First-principles data

[HSE] TiHg2Cu3 in P-3m1: minimum optical phonon frequency ω_min at the Γ point (imaginary modes negative) = 61.67 cm^-1
[HSE12+SOC] ordered CaCuSi0.5Ge0.5 in P-6m2 (remark: doubtful: it relaxed to a cell whose proportions differ from the given one's by over 8%): cell volume per atom = 21.0 A^3/atom
[r²SCAN] Cs2SrF4 in I4/mmm (remark: doubtful): mh* (harmonic average over directions) = 4.706 m_0
[r²SCAN] Ti2MoSi2 in C2/m, using the Ti2MoAl2 cell parameters: mean nearest-neighbour (NN) spacing = 2.623 Å, average of the 12 shortest interatomic distances from the Si site = 2.788 Å
[GGA-PBEsol] Li2TiN2 in P-3m1, +1.2% uniaxial strain along [1-100] (remark: without LO-TO splitting): highest Γ-point phonon frequency = 682 cm^-1
[GGA-PBEsol] CrIr3 in Pm-3m: cell volume per atom = 13.5 A^3/atom
[PET-OMAD-S (machine-learned potential)] Cu2GeS2Se in Imm2: minimum optical phonon frequency ω_min at the Γ point (imaginary modes negative) = 66.15 cm^-1
[PET-MAD-S 1.6 (machine-learned potential)] CsAuCl6 in R-3 (remark: without LO-TO splitting): highest Γ-point phonon frequency = 336 cm^-1